* monoclinic ZrO2 (space group P21/c, #14), Y atom occupying a Zr lattice site next to a F atom occupying an O lattice site, charge -1, spin 1/2, on the O site with 3 Zr at a mean 2.09 Å, about C1 symmetry, nucleus: F with 2 Zr at 2.18 to 2.24 Å, 1 Y at 2.24 Å and 1 O at 2.51 Å, part of the defect, 2.18 Å from the atom with the most spin: DD-PBE0 on HSE06 geometries isotropic part of the fluorine-19 hyperfine coupling 6.54 MHz, anisotropic ¹⁹F hyperfine constant b (A∥ = a + 2b) 7.21 MHz, Voronoi spin population of the atom 0.011 electrons
* ordered Hf0.5Zr0.5O2 (space group Pc, #7), N atom occupying an O lattice site next to a F atom occupying an O lattice site, polar orthorhombic phase, Hf and Zr in alternate (001) planes, charge +1, spin 1/2, on the O site with 1 Hf and 2 Zr at a mean 2.11 Å and the O site with 2 Hf and 1 Zr at a mean 2.11 Å, about C1 symmetry, nucleus: F with 2 Zr at 2.14 to 2.29 Å and 1 Hf at 2.31 Å, part of the defect, 2.85 Å from the atom with the most spin: r2SCAN on HSE06 geometries (remark: this charge is never the stable one; in a test radical the isotropic part was over 25% off the all-electron value) isotropic part of the fluorine-19 hyperfine coupling -9.10 MHz, anisotropic ¹⁹F hyperfine constant b (A∥ = a + 2b) 1.60 MHz